Calculated properties

PET-OMAD-S (machine-learned potential) run on HfTiSi4 (space group #38) finished: volume = 14.9 Å³ per atom
LDA+U run on Zn2TiO4 (space group P4122), Al substituting for Zn (4-fold site), 1 in 8 (remark: doubtful) finished: net spin moment of the cell = 1 μB, largest spin moment on one atom = 0.441 μB
SevenNet-0 (machine-learned potential) run on NbW2MoSe8 (space group #25), neutral Se on the W site (site 1 of 2), 24-atom supercell, referenced to the pure elements (remark: doubtful: it includes the strain energy of another functional's geometry) finished: formation energy = 3.91 eV
PBEsol run on β-LiPb (space group Pm-3m), (110) surface, 7.4 Å film finished: mean distance to the nearest neighbour = 3.029 Å, distance between the film's outermost nuclei = 5.060 Å, shortest distance between two atoms = 3.022 Å
PBE run on Ge3N4 (space group P31c), O substituting for N (site 2 of 4), 1 in 16 finished: calculated widest gap near the Fermi level = 1.618 eV, calculated gap between filled and empty levels = 0.000 eV
r2SCAN run on Pt3Ni4 (space group #12), (100)-oriented surface, 16.0 Å thick finished: work function = 5.10 eV
r2SCAN0 run on Pb4S2SeTe (space group #160) finished: calculated band gap = 1.71 eV
optB88-vdW run on α-Ta2C (space group P-3m1), neutral Ta interstitial, 27-atom cell, C-rich (remark: doubtful: it includes the strain energy of another functional's geometry) finished: formation energy = 11.09 eV